Computed values

3C-SiC (F-43m) with V on 3.12% of the Si sites (1.5×10²¹ cm⁻³), periodic array of neutral dopants, at the undoped r2SCAN lattice, site symmetry -42m, no spin-orbit coupling
functional: LAK on r²SCAN geometries
remark: not checked against measurements; another form is close in energy, and other methods may prefer it; one dopant per cell can't show mixed charge states
free carriers per dopant in the host bands: 0.00

c-BN:Si (F-43m) with Si_N on 1.56% of N sites, 1.3×10²¹ cm⁻³, without spin-orbit coupling, r2SCAN cell size and shape kept as before doping, periodically spaced neutral dopants, local point group 3m
functional: TASK on r²SCAN geometries
remark: not checked against measurements; another form is close in energy, and other methods may prefer it; one dopant per cell can't show mixed charge states
free carriers per dopant in the host bands: 0.00